Simulation summary

Formula & Space group & Functional & Energy of formation [eV per atom] \\
\hline
Hf5Cu & P4/mmm, No. 123 & DFT-PBEsol & 0.0 \\